First-principles data

When the gas-phase ligand exchange W((CH3)3CN)2(N(CH3)2)2 + BH3 → WH((CH3)3CN)2(N(CH3)2) + BH2N(CH3)2 is calculated with transition-state theory with Eckart tunneling on ωB97M-V//ωB97X-D3(BJ) (remark: not checked against measurements; in ωB97M-V at 300 °C it's limited by collisions, so only an upper bound; overstated, as the saddle lies below the reactants), the log10 per-collision reaction probability (HPL, 100 °C) is 0.0, the log10 per-collision reaction probability (HPL, 200 °C) is 0.0, the log10 per-collision reaction probability (HPL, 300 °C) is 0.0 and the log10 per-collision reaction probability (HPL, 400 °C) is 0.0.

We ran transition-state theory with Eckart tunneling on ωB97M-V//ωB97X-D3(BJ) on the gas-phase abstraction by H from Al(CH3CH(CH3)O)(CH3)2, giving Al(CH3C(CH3)O)(CH3)2 + H2 and found that its log10 per-collision reaction probability (HPL, 100 °C) is -6.0, its log10 per-collision reaction probability (HPL, 200 °C) is -5.3, its log10 per-collision reaction probability (HPL, 300 °C) is -4.9 and its log10 per-collision reaction probability (HPL, 400 °C) is -4.5.

When the ligand redistribution SiBr4(g) + BCl3(g) → SiBr3Cl(g) + BBrCl2(g) is calculated with transition-state theory with Eckart tunneling on ωB97M-V//ωB97X-D3(BJ) (remark: not checked against measurements), the log10 per-collision reaction probability (HPL, 100 °C) is -25.1, the log10 per-collision reaction probability (HPL, 200 °C) is -20.9, the log10 per-collision reaction probability (HPL, 300 °C) is -18.1 and the log10 per-collision reaction probability (HPL, 400 °C) is -16.2.

When the vapor-phase exchange reaction of RhF6 with SiH3N(CH3)2 yielding Rh(N(CH3)2)F5 and SiH3F is calculated with transition-state theory with Eckart tunneling on ωB97M-V//ωB97X-D3(BJ) (remark: not checked against measurements; in ωB97M-V at 300 °C it's limited by collisions, so only an upper bound; needs a change of spin, so may be far slower; overstated, as the saddle lies below the reactants; a path in another spin may be far faster), the decadic logarithm of the per-collision reaction probability at 100 °C, quartet pathway, high-pressure limit is 0.0, the decadic logarithm of the per-collision reaction probability at 200 °C, quartet pathway, high-pressure limit is 0.0, the decadic logarithm of the per-collision reaction probability at 300 °C, quartet pathway, high-pressure limit is 0.0 and the decadic logarithm of the per-collision reaction probability at 400 °C, quartet pathway, high-pressure limit is 0.0.

We ran transition-state theory with Eckart tunneling on ωB97M-V//ωB97X-D3(BJ) on the abstraction reaction IrCl(CO)3 + SiCl3 → Ir(CO)3 + SiCl4 in the gas phase (remark: not checked against measurements; overstated, as the saddle lies below the reactants; strong spin-orbit coupling is left out) and found that its log10 per-collision reaction probability (HPL, 100 °C) is 0.0, its log10 per-collision reaction probability (HPL, 200 °C) is -0.4, its log10 per-collision reaction probability (HPL, 300 °C) is -1.3 and its log10 per-collision reaction probability (HPL, 400 °C) is -2.1.

We ran transition-state theory with Eckart tunneling on ωB97M-V//ωB97X-D3(BJ) (ωB97X-V for some structures) on the gas-phase reaction MoOCl4 + Si(OCH3)(OSiH3)3 → Mo(OSi(OSiH3)3)(CH3O)Cl4 (second reactant: a molecular model of a methoxy group; surface modeled: silica) (remark: not checked against measurements) and found that its log10 per-collision reaction probability (HPL, 100 °C) is -17.8, its log10 per-collision reaction probability (HPL, 200 °C) is -15.7, its log10 per-collision reaction probability (HPL, 300 °C) is -14.3 and its log10 per-collision reaction probability (HPL, 400 °C) is -13.3.

When the gas-phase abstraction MoCl4 + GeH3 → MoCl3 + GeH3Cl is calculated with transition-state theory with Eckart tunneling on ωB97M-V//ωB97X-D3(BJ) (remark: not checked against measurements; overstated, as the saddle lies below the reactants), the log10 per-collision reaction probability (HPL, 100 °C) is -0.8, the log10 per-collision reaction probability (HPL, 200 °C) is -1.6, the log10 per-collision reaction probability (HPL, 300 °C) is -2.1 and the log10 per-collision reaction probability (HPL, 400 °C) is -2.4.

When the insertion reaction MoO2Br2 + SiHCl → MoO2(SiHBrCl)Br in the gas phase is calculated with transition-state theory with Eckart tunneling on ωB97M-V//ωB97X-D3(BJ) (remark: this method missed its lab check on rates; in ωB97M-V at 300 °C it's limited by collisions, so only an upper bound; overstated, as the saddle lies below the reactants; may be far slower at low pressure), the log10 per-collision reaction probability (HPL, 100 °C) is 0.0, the log10 per-collision reaction probability (HPL, 200 °C) is 0.0, the log10 per-collision reaction probability (HPL, 300 °C) is 0.0 and the log10 per-collision reaction probability (HPL, 400 °C) is 0.0.

We ran transition-state theory with Eckart tunneling on ωB97M-V//ωB97X-D3(BJ) on the gas-phase reaction Al(CH3CH(CH3)O)(CH3)2 + PH3 → Al(CH3CH(CH3)O)(CH3)(PH2) + CH4 (remark: this method missed its lab check on rates) and found that its log10 per-collision reaction probability (HPL, 100 °C) is -20.7, its log10 per-collision reaction probability (HPL, 200 °C) is -17.6, its log10 per-collision reaction probability (HPL, 300 °C) is -15.4 and its log10 per-collision reaction probability (HPL, 400 °C) is -13.8.

We ran transition-state theory with Eckart tunneling on ωB97M-V//ωB97X-D3(BJ) on the gas-phase abstraction by Cl from Cu(acetylacetonate)2, giving Cu(CH3C(O)CHC(CH2)O)(acetylacetonate) + HCl (acac: acetylacetonate) (remark: not checked against measurements) and found that its log10 per-collision reaction probability (HPL, 100 °C) is -1.3, its log10 per-collision reaction probability (HPL, 200 °C) is -1.5, its log10 per-collision reaction probability (HPL, 300 °C) is -1.6 and its log10 per-collision reaction probability (HPL, 400 °C) is -1.7.

We ran transition-state theory with Eckart tunneling on ωB97M-V//ωB97X-D3(BJ) on the protonolysis reaction W(CH3O)2F4(g) + CH3OH(g) → W(CH3O)3F3(g) + HF(g) (remark: this method missed its lab check on rates) and found that its log10 per-collision reaction probability (HPL, 100 °C) is -13.0, its log10 per-collision reaction probability (HPL, 200 °C) is -11.5, its log10 per-collision reaction probability (HPL, 300 °C) is -10.5 and its log10 per-collision reaction probability (HPL, 400 °C) is -9.8.